Ba2O8IBr3 in C2, #5 was studied in SevenNet-l3i5 (machine-learned potential) (remark: doubtful: the cell and its end members may not have kept one structure), where its BaO4Br2–BaO4I2 mixing energy (Ccce endmembers as reference) equals -6.488 meV/atom.
Within r²SCAN, BaO4IBr in Aea2, #41 (remark: doubtful: the cell and its end members may not have kept one structure) is found to have a BaO4Br2–BaO4I2 mixing energy (Ccce endmembers as reference) of 0.315 meV/atom.